With DFT (r2SCAN), we obtain for B on the Si sublattice at the Σ5 (310)[001] symmetric tilt GB of CoSi2 with the fluorite structure (substituting on the most compressed Si site, one solute atom per 0.89 nm²) (remark: not checked against measurements) a segregation energy relative to a substitutional site in bulk CoSi2 (negative = favorable segregation) of -1.03 eV.